First-principles data

1. monoclinic Cd3Sc3Bi3SeS2 in Cm: r2SCAN meta-GGA volume 31.9 Å³/atom
2. orthorhombic Pt2Ni2CuRu3 intermetallic in Fmmm, -2% (001) biaxial strain: HSE06 hybrid DFT volume 12.7 Å³/atom
3. hexagonal Ti3Ru3GeSi2 in P-62m: PET-OMat-S (machine-learned potential) volume 14.8 Å³/atom
4. orthorhombic HfNbCN in Pmma: DFT (PBEsol) volume 11.3 Å³/atom
5. orthorhombic Mg4SnTe5 (magnesium tin telluride) in Immm: PET-OMAD-S (machine-learned potential) volume 26.7 Å³/atom
6. Pd4AgGaP in P4/mmm: HSE06 hybrid DFT volume 15.2 Å³/atom
7. rhombohedral LuCuO2 (lutetium copper oxide) in R-3m, +2% (10-10) biaxial strain: MS0 volume 14.9 Å³/atom
8. tetragonal RbNaOsO4 (rubidium sodium osmium oxide) in I-4: optPBE-vdW volume 21.4 Å³/atom
9. monoclinic Co2NiAl3 intermetallic in C2/m, -3% (001) biaxial strain: DFT (PBEsol) volume 11.5 Å³/atom
10. rhombohedral Nb2GaAl3 intermetallic in R-3m: HISS volume 15.4 Å³/atom
11. orthorhombic Cs2AgF3 (cesium silver fluoride) in Immm: PET-MAD-S 1.6 (machine-learned potential) volume 22.2 Å³/atom
12. orthorhombic Hf2PbSiO8 in Cmm2: LDA+U volume 11.4 Å³/atom
13. tetragonal RbCl2F in P4/mmm: DFT (PBEsol) volume 26.6 Å³/atom
14. Na2MgTiSe4 in I-4, at 1 GPa: HSE06 hybrid DFT volume 27.9 Å³/atom
15. BaSrMgB2S6 in Cm: DFT (PBEsol) volume 21.2 Å³/atom
16. monoclinic AlInGa2N2As2 in Pm: HSE06 hybrid DFT volume 17.3 Å³/atom
17. tetragonal TiV4Mo3 intermetallic in P4/mmm: DFT (PBEsol) volume 14.1 Å³/atom
18. tetragonal Ta4Si3GeS4 in I-42m: r2SCAN+rVV10 volume 15.5 Å³/atom
19. Cd4HgSeTe4 in R3m: DFT (PBEsol) volume 33.0 Å³/atom
20. Cs2ZrBr5I in I4mm, -1.6% biaxial strain in the (100) plane: r2SCAN meta-GGA volume 37.9 Å³/atom
21. orthorhombic ScAl3N4 (scandium aluminum nitride) in Amm2, -1% (010) biaxial strain: r2SCAN meta-GGA volume 11.3 Å³/atom
22. tetragonal NbV2Al intermetallic in I4/mmm: TM volume 15.0 Å³/atom
23. cubic LiHfRhPb intermetallic in F-43m: DFT (PBEsol) volume 16.9 Å³/atom
24. ThGeSe in I4/mmm: MACE-MPA-0 (machine-learned potential) volume 24.1 Å³/atom